First-principles data

LiZr₃ [I4/mmm, tetragonal], V_Li[0] defect, zirconium-rich, 32 atoms/cell / optB88-vdW (remark: doubtful: it includes the strain energy of another functional's geometry) / formation energy E_f: 2.09 eV
YAuSi [P31m, trigonal], V_Y[0] defect, supercell of 27 atoms / DFT-r2SCAN / D(E) averaged from about 0.4 eV below to about 0.4 eV above E_F: 0.328 states/eV per atom
CaH₂PbO₂Br₂ [Cm, monoclinic], I_Br defect (site 2 of 2), 1/8 substitution / DFT-PBEsol / substitutional energy: 0.54 eV
La₂Cu₂P₃ [P1̄, triclinic], S_P defect (8-fold site), 1/12 substitution / r2SCAN+SOC / D(E) averaged from about 0.4 eV below to about 0.4 eV above E_F: 0.278 states/eV per atom
VNi₆In [P4/mmm, tetragonal], In_Ni[0] defect (next to 8 Ni and 4 V), supercell of 32 atoms / rVV10 / D(E) averaged from about 0.4 eV below to about 0.4 eV above E_F: 0.822 states/eV per atom
Ca₃InN₃(0001) slab [P6₃/m, hexagonal], 5.0-Å-thick slab / DFT-HSE06 / IP: 4.48 eV
Ga4Ge2SeS [I-4] / DFT-PBEsol / volume per atom: 23.0 Å^3/atom
HfRu3C [Pm-3m], P substituting for C, 1 in 8 / DFT-HSE06 / D(E) averaged from about 0.4 eV below to about 0.4 eV above E_F: 0.231 states/eV per atom